GaAsSSe3 in P1 by DFT-PBEsol (remark: doubtful) -> hole mass (harmonic mean over directions) 0.338 m_e
Mg₂SrAsP in P3m1, m/n superlattice, m = 1, n = 1 by GLLB-SC -> hole mass (harmonic mean over directions) 0.378 m_e
Zn₄MgSe₄Te in Cm by DFT (LDA) -> hole mass (harmonic mean over directions) 0.249 m_e
Al₂GaIn₂N₅ in R3m by DFT-PBEsol -> hole mass (harmonic mean over directions) 0.357 m_e, shear modulus (Hill average) 78.14 GPa, Young's modulus (Hill average) 202.5 GPa, elastic constant C11 285.8 GPa, elastic constant C12 104.3 GPa
Al₂Sc₂YN₅ in I4/mmm by DFT-r2SCAN -> hole mass (harmonic mean over directions) 0.356 m_e
Ca₂SiGeO₆ in Fm3̄m by TM (remark: doubtful) -> hole mass (harmonic mean over directions) 0.908 m_e
Sr3Ga2O6 in I4/mmm by r²SCAN+rVV10 -> hole mass (harmonic mean over directions) 1.115 m_e
GeSSe in Cc by LAK (remark: doubtful) -> hole mass (harmonic mean over directions) 1.017 m_e
CdNa₂GeS₄ in I4̄2m by DFT-PBEsol -> hole mass (harmonic mean over directions) 1.095 m_e, shear modulus (Hill average) 13.46 GPa, Young's modulus (Hill average) 35.55 GPa, elastic constant C11 46.77 GPa, elastic constant C12 25.53 GPa, elastic constant C13 14.24 GPa
YSc2In2N5 in Cm by rMS-RPBEl -> hole mass (harmonic mean over directions) 0.686 m_e
Zn4STe3 in P3m1 by DFT-PBEsol -> hole mass (harmonic mean over directions) 0.220 m_e, shear modulus (Hill average) 24.46 GPa, Young's modulus (Hill average) 63.78 GPa, elastic constant C11 87.62 GPa, elastic constant C12 39.78 GPa
ZnPb₆S₂Se₅ in R3m by DFT-r2SCAN -> hole mass (harmonic mean over directions) 0.810 m_e
VNO in P2₁/c by DFT-PBEsol -> hole mass (harmonic mean over directions) 0.732 m_e, shear modulus (Hill average) 118.2 GPa, Young's modulus (Hill average) 307.5 GPa, Poisson's ratio (Hill average) 0.301, longitudinal speed of sound in a polycrystal 9.029 km/s
GaRbGeCl₆ in P312 by SCAN+rVV10 (remark: doubtful) -> hole mass (harmonic mean over directions) 7.403 m_e
Al₂AgLiTe₄ in I4̄ by DFT-PBEsol -> hole mass (harmonic mean over directions) 0.375 m_e, shear modulus (Hill average) 14.90 GPa, Young's modulus (Hill average) 39.59 GPa, elastic constant C11 52.05 GPa, elastic constant C12 30.31 GPa
KCdSbBr3Cl3 in P1 by DFT (LDA) (remark: doubtful: it relaxed to a cell whose proportions differ from the given one's by over 8%) -> hole mass (harmonic mean over directions) 1.283 m_e, energy of mixing from KCdSbCl6 and KCdSbBr6 in the P312 structure -3.487 meV/atom